{"compound": "La4Pt2CuAg5", "space_group": "Fmm2", "method": "HSE06 hybrid DFT", "enthalpy of formation [eV/atom]": -0.53}
{"compound": "PtAl6Si2", "space_group": "P-62m", "method": "rSCAN", "remark": "doubtful: it includes the strain energy of another functional's geometry", "enthalpy of formation [eV/atom]": -0.26}
{"compound": "In2AgZn", "space_group": "P4mm", "method": "PET-MAD-S 1.6 (machine-learned potential)", "enthalpy of formation [eV/atom]": 0.03}
{"compound": "CuCoS2", "space_group": "P21/m", "method": "SCAN+rVV10", "enthalpy of formation [eV/atom]": -0.49}
{"compound": "GaAlIn2Sb4", "space_group": "Cm", "method": "SevenNet-0 (machine-learned potential)", "enthalpy of formation [eV/atom]": -0.14}
{"compound": "In6P4SbAs", "space_group": "Cm", "method": "DFT (PBEsol)", "enthalpy of formation [eV/atom]": -0.15}
{"compound": "ZnAlInTiO6", "space_group": "R3", "method": "r2SCAN+D3(BJ)", "enthalpy of formation [eV/atom]": -2.58}
{"compound": "In4GaSb5", "space_group": "Imm2", "method": "HSE06 hybrid DFT", "enthalpy of formation [eV/atom]": -0.22}